First-principles data

1. monoclinic HfTiGe2O8 (P2), neutral missing Ge atom (site 2 of 2), 24-atom supercell: r2SCAN meta-GGA mean outward shift of the defect site's first shell of neighbours 0.144 Å, largest shift of a host atom 0.309 Å
2. orthorhombic Cd3HgSe3S (Amm2): MS2 mean electron effective mass 0.05 electron masses
3. orthorhombic Sr5Ag3 (Fmmm), neutral Ag self-interstitial, 32-site supercell, μ_Sr at the Sr-rich limit: r2SCAN+D3(BJ) formation energy 1.0 eV
4. orthorhombic Sr2CaPd3Sb4 (C222), Li on the Pd site (8-fold site), sublattice concentration 1/9: HSE06 hybrid DFT density of states within about 0.4 eV of the Fermi level 0.364 states/eV per atom
5. orthorhombic Pd3NiZn2 (Cmmm): r2SCAN meta-GGA (remark: doubtful; without LO-TO splitting) highest zone-center phonon frequency 227 cm⁻¹
6. cubic HfZrMoZn(110) (F-43m), film thickness 9.3 Å: DFT (PBEsol) work function 4.2 eV
7. orthorhombic BiAsS3 (Pnma): HISS (remark: doubtful) hole mass (harmonic mean over directions) 0.829 m_e
8. tetragonal Sc2HfIn(110) (P4/mmm), film thickness 6.9 Å: HSE03+SOC density of states within about 0.2 eV of the Fermi level 1.001 states/eV per atom